Computed values

triclinic NaCa2Si3O8(OH) in P-1, No. 2; r2SCAN; bulk modulus 93 GPa
tetragonal intermetallic V3WFe2 in P4/mmm, No. 123; r2SCAN; nearest neighbours (V–Fe) 2.57 Å; nearest neighbours (V–W) 2.62 Å